Calculated properties

We ran ωB97M-V//r2SCAN+rVV10 on the reaction Cl* + Si2H6 → H* + SiH2(SiH3)Cl on Cl/Si(100)-(2×1) at one Cl per dimer atom (slab cell with a surface area of 1.18 nm²) (remark: r2SCAN+rVV10 missed its lab check on barriers; a lower, reacted state exists) and found that its activation barrier relative to the adsorbed state is 1.53 eV.

When the etch step (*O)2HfF2 + HCl(g) → (*O)HfClF2···*OH (HCl adding across the Hf-O back bond; once the site has reacted with 1 HF; Hf in place of the reacting Si atom; the site also has a dative bond to *OH) on (101) surface of α-cristobalite SiO2 with a single-silanol density of 4.9 nm⁻² (1.63 nm² slab model) is calculated with HSE06-D3(BJ)//r2SCAN+rVV10 (remark: r2SCAN+rVV10 missed its lab check on barriers), the Ea (from the adsorbed state) is 0.20 eV, the transition-state energy minus the sum of the isolated reactant energies is -0.17 eV, the reverse barrier is 0.38 eV and the ΔE‡_overall (maximum of Ej − Ei with state j after state i) is 0.20 eV.